First-principles data

* Ta impurity at the bcc W Σ9 (114)[1-10] symmetric tilt GB, replacing W, 4.69 solute atoms per nm²: r²SCAN + Landauer transport (remark: this method missed its lab check on pure metals' clean boundaries; may not be converged) specific resistance added to the clean boundary's -0.11 fΩ m², specific resistance 1.21 fΩ m², mean electron reflection probability 51.3 %, Landauer conductance per area 0.4230 ×10¹⁵ S/m²
* Zn substituting for Al at the Σ5 (310)[001] symmetric tilt grain boundary in L12 Al3Sc, 1.89 at/nm² of solute: r²SCAN + Landauer transport (remark: this method missed its lab check on pure metals' clean boundaries; may not be converged) specific resistance added to the clean boundary's 0.060 fΩ m², specific resistance 1.85 fΩ m², mean electron reflection probability 51.7 %, Landauer conductance per area 0.2791 ×10¹⁵ S/m²
* Ag at the Σ5 (310)[001] symmetric tilt grain boundary in bcc Mo, substituting for Mo, 3.19 solute atoms per nm²: r²SCAN + Landauer transport (remark: this method missed its lab check on pure metals' clean boundaries; may not be converged) specific resistance added to the clean boundary's 0.437 fΩ m², specific resistance 1.11 fΩ m², mean electron reflection probability 57.6 %, Landauer conductance per area 0.5207 ×10¹⁵ S/m²
* Ag at the [1-10]-tilt Σ11 (113) symmetric grain boundary in fcc Rh, replacing Rh, 2.78 solute atoms per nm²: PBEsol + Landauer transport (remark: the same calculation in r2SCAN missed its lab check on pure metals' clean boundaries; may not be converged) specific resistance added to the clean boundary's 0.124 fΩ m², specific resistance 0.325 fΩ m², mean electron reflection probability 43.2 %, Landauer conductance per area 1.331 ×10¹⁵ S/m²
* θ-CuAl2 (112)[1-10] symmetric tilt grain boundary with Cu replacing Al, 1.21 at/nm² of solute: PBEsol + Landauer transport (remark: the same calculation in r2SCAN missed its lab check on pure metals' clean boundaries; may include another fault beside the boundary; a lower structure may exist; may not be converged) specific resistance added to the clean boundary's -0.020 fΩ m², specific resistance 0.496 fΩ m², mean electron reflection probability 33.8 %, Landauer conductance per area 0.6803 ×10¹⁵ S/m²
* Ta at the [1-10]-tilt Σ11 (332) symmetric grain boundary in fcc Cu, replacing Cu, 0.83 solute atoms per nm²: PBEsol + Landauer transport (remark: the same calculation in r2SCAN missed its lab check on pure metals' clean boundaries; may not be converged) specific resistance added to the clean boundary's 0.151 fΩ m², specific resistance 0.333 fΩ m², mean electron reflection probability 27.2 %, Landauer conductance per area 0.8168 ×10¹⁵ S/m²
* W occupying Al sites at a symmetric tilt boundary in CsCl-type NiAl (Σ = 5, boundary plane (210), tilt axis [001]), 2.73 at/nm² of solute: LAK + Landauer transport (remark: the same calculation in r2SCAN missed its lab check on pure metals' clean boundaries; may not be converged) specific resistance added to the clean boundary's 0.468 fΩ m², specific resistance 1.32 fΩ m², mean electron reflection probability 57.2 %, Landauer conductance per area 0.4336 ×10¹⁵ S/m²
* Cl at the Σ5 CSL twist boundary on the (001) plane of fcc Ir, replacing Ir, 2.71 solute atoms per nm²: PBEsol + Landauer transport (remark: the same calculation in r2SCAN missed its lab check on pure metals' clean boundaries; may not be converged) specific resistance added to the clean boundary's 0.14 fΩ m², specific resistance 0.741 fΩ m², mean electron reflection probability 60.2 %, Landauer conductance per area 0.8124 ×10¹⁵ S/m²
* interstitial F at the Σ9 (221)[1-10] symmetric tilt grain boundary in fluorite CoSi2, 0.79 at/nm² of solute: PBEsol + Landauer transport (remark: the same calculation in r2SCAN missed its lab check on pure metals' clean boundaries; the solute changed the boundary's structure; may not be converged) specific resistance added to the clean boundary's 0.56 fΩ m²
* Ag solute at the Σ7(0001) twist GB in hcp Ru, replacing Ru, 2.26 solute atoms per nm²: PBEsol + Landauer transport (remark: the same calculation in r2SCAN missed its lab check on pure metals' clean boundaries; the solute changed the boundary's structure; may not be converged) specific resistance added to the clean boundary's 0.052 fΩ m², specific resistance 0.677 fΩ m², mean electron reflection probability 53.2 %, Landauer conductance per area 0.7853 ×10¹⁵ S/m²
* Ru-for-Ti substitution at the (113) twin boundary of C54-TiSi2, areal solute density 2.79 atoms/nm², lattice parameters ordered a < b < c: PBEsol + Landauer transport (remark: the same calculation in r2SCAN missed its lab check on pure metals' clean boundaries; the solute changed the boundary's structure; may not be converged) specific resistance added to the clean boundary's 0.74 fΩ m², specific resistance 2.40 fΩ m², mean electron reflection probability 59.1 %, Landauer conductance per area 0.2459 ×10¹⁵ S/m²
* substitutional Co (Ni site) at the (111) twin boundary of NiSi in the MnP structure, 0.88 at/nm² of solute: LAK + Landauer transport (remark: the same calculation in r2SCAN missed its lab check on pure metals' clean boundaries; the solute hardly binds there; the solute's site lies off the boundary plane; may not be converged) specific resistance added to the clean boundary's 0.040 fΩ m², specific resistance 1.67 fΩ m², mean electron reflection probability 50.3 %, Landauer conductance per area 0.3013 ×10¹⁵ S/m²
* Ta_Ru substitution at the Σ3 (111)[1-10] STGB in CsCl-type RuAl, 3.24 at/nm² of solute: r²SCAN + Landauer transport (remark: this method missed its lab check on pure metals' clean boundaries; may not be converged) specific resistance added to the clean boundary's 0.56 fΩ m², specific resistance 2.07 fΩ m², mean electron reflection probability 74.1 %, Landauer conductance per area 0.3589 ×10¹⁵ S/m²